Simulation summary

* monoclinic Sc$_2$GaAlO$_6$ (Cm): DFT (PBEsol) (remark: without LO-TO splitting) maximum zone-center phonon frequency (no LO-TO splitting) 760 cm⁻¹
* orthorhombic TaSi (Cmmm): r2SCAN meta-GGA (remark: without LO-TO splitting) maximum zone-center phonon frequency (no LO-TO splitting) 400 cm⁻¹
* rhombohedral InGaO$_3$ (R3c), +1.6% equibiaxial strain in (11-20), other strain components zero: HSE06@PBE calculated direct band gap 3.076 eV; vs expt.: unstrained InGaO3 (β-Ga2O3 type, C2/m): band gap = 3.3 eV (approximate)
* tetragonal CaFeF$_4$ (I4/mcm), +2.4% equibiaxial strain in (001), other strain components zero: DFT (PBEsol) largest on-site spin moment 3.648 μB, E$_{strained}$ − E$_{unstrained}$ -1.676 meV per atom, average in-plane stress (tensile positive) 1.532 GPa
* RuFeBr$_6$, isolated sheet, in-plane strain: -1.6%, biaxial: HSE06 hybrid DFT (remark: doubtful: this k-mesh is coarse for a metal) workfunction 5.98 eV
* MnFePtNi9 (P4mm), +2% biaxial strain in the (110) plane: DFT (PBE) lattice strain perpendicular to the (110) planes -1.213 %
* tetragonal Fe$_2$Pt$_3$Ni$_3$ (P-4m2): EAM (force field) cell volume per atom 12.2 Å³ per atom
* ReO3-type aluminum fluoride: DFT (PBEsol) Voigt–Reuss–Hill shear modulus 80.32 GPa, Hill-averaged Young's modulus 199.8 GPa, C$_{11}$ 313.5 GPa, C$_{12}$ 37.97 GPa, C$_{44}$ 55.08 GPa
* orthorhombic Ge$_5$Si (Imm2), +1.5% equibiaxial strain in (001), other strain components zero: r2SCAN meta-GGA average nearest-neighbor distance 2.443 Å, distance from silicon to the closest atom in its first coordination shell 2.424 Å, maximum distance from Si to its first-shell neighbors 2.439 Å
* RbTlO (P4/nmm): r2SCAN meta-GGA (remark: doubtful) average electron effective mass 0.64 m₀
* LaCo3Sn7 (R-3c): DFT (PBE) cell volume per atom 21.0 Å³ per atom
* Al3PAsSb (P3m1), on the lattice of Ga3PAsSb: DFT (PBEsol) C$_{33}$ 139.8 GPa, C$_{44}$ 31.33 GPa, ν$_H$ 0.285, v$_L$ (polycrystal) 5.791 km s⁻¹, transverse sound velocity v$_t$ of the polycrystalline aggregate 3.178 km s⁻¹, θ$_D$ from the mean sound velocity 367.2 K